DFT results

Compound, Space group, Method, Remark, Formation energy [eV per atom]
FePbRuZr, F-43m, SevenNet-0 (machine-learned potential), -, -0.1
Ti3S, P6322, r2SCAN, -, -0.7
Au2In2Mg2Sr, R-3m, r2SCAN, -, -0.5
Cu4Pb2SeSTe4, Cm, LDA, doubtful: it includes the strain energy of another functional's geometry, -0.1
F6LiNa2, P321, TPSS, doubtful: it includes the strain energy of another functional's geometry, -1.5
PbMgSe2, P4/mmm, r2SCAN, -, -0.9
PrRbTe2, R-3m, r2SCAN, -, -1.7
PbSeTeZn, P3m1, LDA, -, -0.3